{"formula": "monoclinic SnGeSi₁₄C₄", "sg": "Pm, no. 6", "xc": "vdW-DF-cx", "remark": "doubtful: it includes the strain energy of another functional's geometry", "energy of mixing from GeSi7C2 and SnSi7C2 in the R3m structure [meV/atom]": -1.906}